DFT results

Within rev-vdW-DF2, AlB2-type UB2 is found to have a U spin moment of 0.00 Bohr magnetons.
Within B3LYP, UO2 in Fm-3m is found to have a U spin moment of 1.72 Bohr magnetons. Experimentally, UO2 (Fm-3m) has an ordered moment of 1.74 μB (fluorite, for U).
U3Si in I4/mcm was studied in LDA, where its U spin moment equals 0.00 Bohr magnetons.